crystal; case; method; remark; TS energy relative to separated reactants [eV]
clean TiN(100) surface; "reaction [C3H7O]* + Ru(EtCp)2 → EtCp* + [C3H7O]Ru(EtCp) (Ru(EtCp)2 = bis(ethylcyclopentadienyl)ruthenium) at a full inhibitor layer of isopropanol (bound by iPrOH → C3H7O* + ½ H2; 5.0 per nm²), 1.78 nm² surface unit cell"; r2SCAN+rVV10; "not checked against measurements; from a constrained structure, not a true saddle"; 8.30
bare (110) face of molybdenum; "reaction MoCl5 → MoCl4* + Cl* at a full inhibitor layer of benzenethiol (bound by PhSH → C6H5* + S* + ½ H2; 2.0 per nm²), less one molecule per cell,, 1.54 nm² surface unit cell"; rev-vdW-DF2//r2SCAN+rVV10; "not checked against measurements; from a constrained structure, not a true saddle"; -6.28